{"compound": "(42-1) monoclinic Mn5Ga6 surface", "space_group": "C2/m", "method": "DFT-r2SCAN", "E_vac − EF [eV]": 4.40}
{"compound": "Hf4GaSi", "space_group": "P4/mcc", "system": "(211) surface", "method": "DFT-r2SCAN", "E_vac − EF [eV]": 4.21}
{"compound": "(201) triclinic Ag5Au4Sn surface", "space_group": "P-1", "method": "DFT-r2SCAN", "E_vac − EF [eV]": 4.67}
{"compound": "(101) orthorhombic Pd2Ga surface", "space_group": "Pnma", "method": "DFT-r2SCAN", "E_vac − EF [eV]": 4.61}
{"compound": "(111) orthorhombic Ba2CuGeSi2 surface", "space_group": "Fmmm", "method": "DFT-r2SCAN", "E_vac − EF [eV]": 2.67}
{"compound": "(112) tetragonal NiRhSn4 surface", "space_group": "P4/mmm", "system": "no spin", "method": "DFT-r2SCAN", "E_vac − EF [eV]": 4.53}
{"compound": "(131) monoclinic Hf3C2O surface", "space_group": "C2/m", "method": "r2SCAN+rVV10", "E_vac − EF [eV]": 2.63}
{"compound": "(001) orthorhombic Au4Pb3 surface", "space_group": "Cmcm", "method": "DFT-r2SCAN", "E_vac − EF [eV]": 4.50}
{"compound": "BaTiSe3", "space_group": "P63/mmc", "system": "(10-10) surface", "method": "r2SCAN+rVV10", "E_vac − EF [eV]": 4.29}
{"compound": "(131) orthorhombic Mn2CoAl2B2 surface", "space_group": "Cmmm", "method": "DFT-r2SCAN", "E_vac − EF [eV]": 4.54}
{"compound": "Ti6CSe2", "space_group": "C2/m", "system": "(40-1) surface", "method": "DFT-r2SCAN", "E_vac − EF [eV]": 3.87}
{"compound": "(123) orthorhombic Tb3Ag3Ga8 surface", "space_group": "Immm", "method": "DFT-r2SCAN", "E_vac − EF [eV]": 4.21}
{"compound": "(01-13) trigonal Hf6C surface", "space_group": "P-3m1", "method": "DFT-r2SCAN", "E_vac − EF [eV]": 3.95}
{"compound": "NiMn2Te4", "space_group": "Fd-3m", "system": "(111) surface", "method": "DFT-r2SCAN", "E_vac − EF [eV]": 5.17}
{"compound": "(301) tetragonal Fe8Co surface", "space_group": "I4/mmm", "method": "DFT-r2SCAN", "E_vac − EF [eV]": 4.91}
{"compound": "TiNbB", "space_group": "Cmcm", "system": "(111) surface", "method": "DFT-r2SCAN", "E_vac − EF [eV]": 4.31}
{"compound": "Mg2Co5B4", "space_group": "Fmmm", "system": "(130) surface", "method": "DFT-r2SCAN", "E_vac − EF [eV]": 3.96}
{"compound": "(01-15) rhombohedral In3Se2 surface", "space_group": "R-3m", "method": "r2SCAN+rVV10", "E_vac − EF [eV]": 4.20}
{"compound": "(001) monoclinic BaRhPb surface", "space_group": "C2/m", "method": "r2SCAN+rVV10", "E_vac − EF [eV]": 2.35}
{"compound": "(001) orthorhombic RhAs surface", "space_group": "Pnma", "method": "DFT-PBEsol", "E_vac − EF [eV]": 4.74}
{"compound": "(101) monoclinic Sc2Hf3N4 surface", "space_group": "C2/m", "method": "DFT-r2SCAN", "E_vac − EF [eV]": 2.88}
{"compound": "(010) orthorhombic Hf3AlO surface", "space_group": "Cmcm", "method": "DFT-r2SCAN", "E_vac − EF [eV]": 3.55}
{"compound": "(061) orthorhombic BaMg4Si2 surface", "space_group": "Cmmm", "method": "DFT-r2SCAN", "E_vac − EF [eV]": 3.03}
{"compound": "Ho2RuZn3", "space_group": "R-3m", "system": "(10-11) surface", "method": "DFT-r2SCAN", "E_vac − EF [eV]": 3.00}
{"compound": "(11-1) monoclinic CaPrSi3 surface", "space_group": "P21/m", "method": "DFT-r2SCAN", "E_vac − EF [eV]": 3.42}
{"compound": "Sc5As4S", "space_group": "Immm", "system": "(010) surface", "method": "DFT-r2SCAN", "E_vac − EF [eV]": 3.74}
{"compound": "(100) monoclinic Sr2Rh2Al surface", "space_group": "C2/c", "method": "DFT-r2SCAN", "E_vac − EF [eV]": 2.74}
{"compound": "(110) cubic Rh2HfSi surface", "space_group": "Fm-3m", "method": "DFT-r2SCAN", "E_vac − EF [eV]": 4.13}